Simulation summary

ScU<sub>3</sub>Cu<sub>8</sub>Si<sub>8</sub> (I4mm) (+3% biaxial strain in the (001) plane) was studied in HSE06, where its calculated electronic band gap equals 0.00 eV.